Simulation summary

Task: estimate the PBEsol result for cubic perovskite lanthanum aluminate (lattice parameters set to YAlO3 values).
Answer: nearest-neighbor distance averaged over all atoms 1.991 Å and mean distance d_avg of the 12 nearest atoms from the La site 2.600 Å

Q: What does PBE give for CoNiSi2 [Pmm2, no. 25] (shear strain of +1.5% between the [001] and [010] directions)?
A: The nearest-neighbor distance averaged over all atoms is 2.353 Å, the shortest Ni nearest-neighbour distance is 2.359 Å and the distance from Ni to its farthest first-shell neighbor is 2.382 Å.

Task: estimate the PBE result for AsInPt6 [P4/mmm, no. 123] (lattice parameters set to Pt6InSb values).
Answer: nearest-neighbor distance averaged over all atoms 2.851 Å and mean distance d_avg of the 12 nearest atoms from the As site 2.854 Å

Q: What does PBEsol give for Pb2MgS2Se [P-3m1] (+3% biaxial strain in the (0001) plane, other dimensions held)?
A: The nearest-neighbor distance averaged over all atoms is 2.889 Å, the shortest Pb nearest-neighbour distance is 3.003 Å and the distance from Pb to its farthest first-shell neighbor is 3.048 Å.

Task: estimate the PBEsol result for BaCaO6Zr2 [Amm2, no. 38] (lattice parameters set to BaCaTi2O6 values).
Answer: nearest-neighbor distance averaged over all atoms 2.041 Å and mean distance d_avg of the 6 nearest atoms from the Zr site 1.975 Å

Task: estimate the PBE result for CGeSi10 [Cm, no. 8] (shear strain of +1.12% between the [010] and [001] directions).
Answer: nearest-neighbor distance averaged over all atoms 2.219 Å, shortest Ge nearest-neighbour distance 2.210 Å and distance from Ge to its farthest first-shell neighbor 2.454 Å

Q: What does PBEsol give for an atomically thin sheet of Hf2Se3Te (in-plane strain: +0.8%, biaxial)?
A: The nearest-neighbor distance averaged over all atoms is 2.687 Å, the z_max − z_min of the atomic positions is 3.383 Å, the shortest Se nearest-neighbour distance is 2.640 Å and the distance from Se to its farthest first-shell neighbor is 2.668 Å.

Q: What does r²SCAN give for Zr2Mo2C3Si [P63mc] (+1.5% uniaxial strain along [1-100], other dimensions held)?
A: The nearest-neighbor distance averaged over all atoms is 2.268 Å, the shortest Mo nearest-neighbour distance is 2.167 Å and the distance from Mo to its farthest first-shell neighbor is 2.258 Å.

Task: estimate the PBE result for FeMnNiPt [Pmm2, no. 25] (ε_biax = +3% in the (010) plane, all other strains zero) (remark: doubtful).
Answer: nearest-neighbor distance averaged over all atoms 2.647 Å, shortest Ni nearest-neighbour distance 2.618 Å and distance from Ni to its farthest first-shell neighbor 2.853 Å

Task: estimate the PBE+D3(BJ) result for TiPtS2Se2 [P2/m] (on the lattice of HfPtS2Se2).
Answer: nearest-neighbor distance averaged over all atoms 2.469 Å and mean distance d_avg of the 6 nearest atoms from the Ti site 2.504 Å

Task: estimate the PBEsol result for Mg3PdCu8 [P-4m2] (+2.25% shear strain between [100] and [001]).
Answer: nearest-neighbor distance averaged over all atoms 2.531 Å, shortest Cu nearest-neighbour distance 2.404 Å and distance from Cu to its farthest first-shell neighbor 2.901 Å

Q: What does PBE give for BaC2 [I4/mmm] (on the lattice of SrC2)?
A: The nearest-neighbor distance averaged over all atoms is 1.762 Å and the mean distance d_avg of the 10 nearest atoms from the Ba site is 2.944 Å.